We ran r²SCAN on rocksalt NaBr (space group Fm-3m) and found that its E_form is -1.81 eV/atom. Measurements on it find a formation enthalpy of -361 kJ/mol (cubic, 298 K).

We ran r²SCAN on BeSeO4 (space group I-4) and found that its E_form is -1.43 eV/atom. In experiments on BeSeO4 (phase not stated), the formation enthalpy is -890.36 kJ/mol (298.15 K).

When NbW (space group Pm-3m) is calculated with r²SCAN, the E_form is -0.03 eV/atom.

When CoTaO4 (space group P2/c) is calculated with r²SCAN, the E_form is -2.30 eV/atom.

When V3P (space group Pm-3n) is calculated with r²SCAN, the E_form is -0.72 eV/atom.

When ThSbSe (space group Immm) is calculated with r²SCAN, the E_form is -1.47 eV/atom.

When SiBrCl (space group P21/m) is calculated with r2SCAN+D4, the E_form is -0.94 eV/atom.

We ran r²SCAN on SrLu2Al2O7 (space group Ima2) and found that its E_form is -3.45 eV/atom.

We ran r²SCAN on KBH4 (space group P63mc) and found that its E_form is -0.44 eV/atom. Measurements on KBH4 (Fm-3m) find a formation enthalpy of -227.4 kJ/mol (298 K).

When Ti2V2AlC2N (space group P63/mmc) is calculated with r²SCAN, the E_form is -1.05 eV/atom.

We ran r²SCAN on Sc2ZrS4 (space group Cmmm) and found that its E_form is -2.07 eV/atom.

We ran r2SCAN+rVV10 on Ca4YO4N (space group I4/mmm) and found that its E_form is -3.01 eV/atom.